cubic Ta4TiHf (F-43m) was studied in PBEsol, where its mean atomic volume equals 18.9 Å^3/atom. Within PBEsol, tetragonal NbGaSr2O6 (I4/m) is found to have a mean atomic volume of 12.1 Å^3/atom.